First-principles data

According to HISS, interstitial H in loosely packed, low-density amorphous InGaZnO4 (5.24 g/cm³) (Fermi level at the conduction band edge, relative to ½H2) (remark: a learned potential made the glass; the activation energy is too high, to judge by measurements) has a standard deviation over samples of the lowest formation energy plus long-range migration barrier (charge +1) of 0.15 eV.